| compound | symmetry | method | DD-r²SCANH E<sub>g</sub>(min. direct) − E<sub>g</sub>(fundamental) [eV] |
|---|---|---|---|
| AlCd<sub>2</sub>CuS<sub>4</sub> | I-42m | DD-r2SCANH with spin-orbit coupling | 0.00 |
| double perovskite MgPb<sub>2</sub>TeO<sub>6</sub> | Fm-3m | DD-r2SCANH with spin-orbit coupling | 0.00 |